Calculated properties

Calculations on tetragonal AlInMgS4 (I-4, #82) with r2SCAN yield an EFG tensor eigenvalue Vzz for Mg of 0.32 ×10²¹ V/m², an EFG asymmetry parameter η at the Mg site of 0.00, a magnitude of e²qQ/h at the Mg site of 1.55 MHz, a highest ν_NQR(Mg) of 0.464 MHz, an EFG tensor eigenvalue Vzz for In of 1.51 ×10²¹ V/m² and an EFG asymmetry parameter η at the In site of 0.00.
With r2SCAN, we obtain for MnPt5Cu2 (I4/mmm) an EFG tensor eigenvalue Vzz for Mn of -0.49 ×10²¹ V/m², an EFG asymmetry parameter η at the Mn site of 0.00, a magnitude of e²qQ/h at the Mn site of 3.87 MHz, a highest ν_NQR(Mn) of 1.16 MHz, an EFG tensor eigenvalue Vzz for Cu of -0.48 ×10²¹ V/m² and an EFG asymmetry parameter η at the Cu site of 0.00.
With r2SCAN, we obtain for rhombohedral InAuPdBa (R3m, #160) an EFG tensor eigenvalue Vzz for Ba of -10.7 ×10²¹ V/m², an EFG asymmetry parameter η at the Ba site of 0.00, a magnitude of e²qQ/h at the Ba site of 61.2 MHz, a highest ν_NQR(Ba) of 30.6 MHz, an EFG tensor eigenvalue Vzz for Pd of 8.62 ×10²¹ V/m² and an EFG asymmetry parameter η at the Pd site of 0.00.
Calculations on trigonal ScHgTlCl6 (P-31c, #163) with r2SCAN+rVV10 yield an EFG tensor eigenvalue Vzz for Cl of -7.09 ×10²¹ V/m², an EFG asymmetry parameter η at the Cl site of 0.54, a magnitude of e²qQ/h at the Cl site of 14.0 MHz and a highest ν_NQR(Cl) of 7.33 MHz.
Calculations on orthorhombic TaCa2N3 (Cmce, #64) with r2SCAN yield an EFG tensor eigenvalue Vzz for Ta of -27.6 ×10²¹ V/m², an EFG asymmetry parameter η at the Ta site of 0.74, a magnitude of e²qQ/h at the Ta site of 2113 MHz and a highest ν_NQR(Ta) of 426 MHz.
Calculations on Y5NiIn2 (Pbam) with r2SCAN yield an EFG tensor eigenvalue Vzz for Ni of 6.39 ×10²¹ V/m², an EFG asymmetry parameter η at the Ni site of 0.39, a magnitude of e²qQ/h at the Ni site of 25.0 MHz, a highest ν_NQR(Ni) of 12.8 MHz, an EFG tensor eigenvalue Vzz for In of 12.3 ×10²¹ V/m² and an EFG asymmetry parameter η at the In site of 0.06.
With r2SCAN+rVV10, we obtain for C16H17ClO2Sn (Cc) an EFG tensor eigenvalue Vzz for Sn of 48.1 ×10²¹ V/m², an EFG asymmetry parameter η at the Sn site of 0.13, an EFG tensor eigenvalue Vzz for Cl of 36.7 ×10²¹ V/m², an EFG asymmetry parameter η at the Cl site of 0.01, a magnitude of e²qQ/h at the Cl site of 72.5 MHz and a highest ν_NQR(Cl) of 36.2 MHz.
Calculations on tetragonal AlMgCu2Te4 (I-42m, #121) with r2SCAN+rVV10 yield an EFG tensor eigenvalue Vzz for Te of 15.2 ×10²¹ V/m² and an EFG asymmetry parameter η at the Te site of 0.69.
With r2SCAN+rVV10, we obtain for triclinic C12H11ClN4O (P-1, #2) an EFG tensor eigenvalue Vzz for O of -18.3 ×10²¹ V/m², an EFG asymmetry parameter η at the O site of 0.30, a magnitude of e²qQ/h at the O site of 11.3 MHz, a highest ν_NQR(O) of 3.33 MHz, an EFG tensor eigenvalue Vzz for Cl of 35.0 ×10²¹ V/m² and an EFG asymmetry parameter η at the Cl site of 0.30.
Calculations on monoclinic Co2Zr6N (P21/c, #14) with r2SCAN yield an EFG tensor eigenvalue Vzz for Co of 5.57 ×10²¹ V/m², an EFG asymmetry parameter η at the Co site of 0.13, a magnitude of e²qQ/h at the Co site of 56.6 MHz, a highest ν_NQR(Co) of 12.1 MHz, an EFG tensor eigenvalue Vzz for N of -0.85 ×10²¹ V/m² and an EFG asymmetry parameter η at the N site of 0.53.
Calculations on triclinic C12H10N2S2Sn (P-1, #2) with r2SCAN+rVV10 yield an EFG tensor eigenvalue Vzz for Sn of -28.3 ×10²¹ V/m² and an EFG asymmetry parameter η at the Sn site of 0.74.
Calculations on tetragonal ordered La4Sn0.5Ge2.5 (I-4, #82) with r2SCAN yield an EFG tensor eigenvalue Vzz for Sn of 5.05 ×10²¹ V/m² and an EFG asymmetry parameter η at the Sn site of 0.00.
Calculations on monoclinic La6AsSe5 (C2/m, #12) with r2SCAN+rVV10 yield an EFG tensor eigenvalue Vzz for As of 0.16 ×10²¹ V/m², an EFG asymmetry parameter η at the As site of 0.57, a magnitude of e²qQ/h at the As site of 1.18 MHz and a highest ν_NQR(As) of 0.624 MHz.
Calculations on Cs2CuZnCl6 (I4/mmm) with r2SCAN+U+rVV10 yield an EFG tensor eigenvalue Vzz for Cs of -0.46 ×10²¹ V/m², an EFG asymmetry parameter η at the Cs site of 0.02, a magnitude of e²qQ/h at the Cs site of 0.039 MHz, a highest ν_NQR(Cs) of 0.008 MHz, an EFG tensor eigenvalue Vzz for Cu of -11.8 ×10²¹ V/m² and an EFG asymmetry parameter η at the Cu site of 0.00.
Calculations on monoclinic Zn2Sr2Si (C2/m, #12) with r2SCAN yield an EFG tensor eigenvalue Vzz for Si of 1.24 ×10²¹ V/m² and an EFG asymmetry parameter η at the Si site of 0.12.
Calculations on hexagonal Ga3AgCa3Ge2 (P-62m, #189) with r2SCAN yield an EFG tensor eigenvalue Vzz for Ca of 0.92 ×10²¹ V/m², an EFG asymmetry parameter η at the Ca site of 0.98, a magnitude of e²qQ/h at the Ca site of 0.906 MHz, a highest ν_NQR(Ca) of 0.174 MHz, an EFG tensor eigenvalue Vzz for Ag of -2.68 ×10²¹ V/m² and an EFG asymmetry parameter η at the Ag site of 0.00.